Computed values

MACE-MPA-0 (machine-learned potential) predicts that Cu3CaSi3GeO12 (#148) has a transverse sound velocity v_t of the polycrystalline aggregate of 5.129 km/s and a Debye characteristic temperature from elastic data of 814.1 K.
PET-MAD-S 1.6 (machine-learned potential) gives SnGaPb7 (#149) a transverse sound velocity v_t of the polycrystalline aggregate of 0.720 km/s and a Debye characteristic temperature from elastic data of 78.64 K.
GGA-PBEsol gives Ag3MnS4 (#121) a transverse sound velocity v_t of the polycrystalline aggregate of 1.458 km/s and a Debye characteristic temperature from elastic data of 179.9 K.
PET-OMat-S (machine-learned potential) gives Ni2Ca3Sr5S12 (#155) a transverse sound velocity v_t of the polycrystalline aggregate of 2.364 km/s and a Debye characteristic temperature from elastic data of 275.3 K.
GGA-PBEsol predicts that Co3MoNb3 (#183) has a transverse sound velocity v_t of the polycrystalline aggregate of 3.662 km/s and a Debye characteristic temperature from elastic data of 505.9 K.
PET-OMat-S (machine-learned potential) gives Mo2NiCrB2 (#30) a transverse sound velocity v_t of the polycrystalline aggregate of 3.783 km/s and a Debye characteristic temperature from elastic data of 570.5 K.
PET-OMAD-S (machine-learned potential) gives Os2RuP12 (#2) a transverse sound velocity v_t of the polycrystalline aggregate of 3.985 km/s and a Debye characteristic temperature from elastic data of 529.0 K.
GFN1-xTB (tight binding) predicts that GaAl3AsP2Bi (#8) has a transverse sound velocity v_t of the polycrystalline aggregate of 2.392 km/s and a Debye characteristic temperature from elastic data of 272.1 K.